optB88-vdW run on WC-type tantalum mononitride finished: DOS near EF (about ±0.2 eV) = 0.034 states/eV per atom
PBE run on CsCl-type ruthenium monoaluminide finished: DOS near EF (about ±0.2 eV) = 0.820 states/eV per atom, mean Fermi speed = 5.397 10⁵ m/s
r²SCAN run on rhombohedral TaNbCN [R3m, No. 160] finished: DOS near EF (about ±0.2 eV) = 0.269 states/eV per atom, mean Fermi speed = 8.371 10⁵ m/s
rev-vdW-DF2 run on PtTe, 2D sheet finished: DOS near EF (about ±0.2 eV) = 0.645 states/eV per atom
LDA run on BiI [P63/mmc] (remark: doubtful) finished: DOS near EF (about ±0.2 eV) = 1.037 states/eV per atom
PBEsol run on rock-salt TiN [Fm-3m], +0.5% uniaxial strain along [111] finished: DOS near EF (about ±0.2 eV) = 0.402 states/eV per atom, mean Fermi speed = 7.354 10⁵ m/s, elastic strain energy = 0.313 meV/atom, axial stress under uniaxial loading (tensile positive) = 2.083 GPa
PBEsol run on trigonal B₂NAs [P3m1, No. 156], in the B₂NP lattice finished: DOS near EF (about ±0.2 eV) = 0.078 states/eV per atom, G_Hill = 154.3 GPa, aggregate Young's modulus Y (VRH) = 389.4 GPa, C11 = 433.3 GPa, C12 = 159.5 GPa, C13 = 140.4 GPa
WC run on Ti3VSi4 [Pmmm], -1.5% biaxial strain in the (010) plane finished: DOS near EF (about ±0.2 eV) = 0.627 states/eV per atom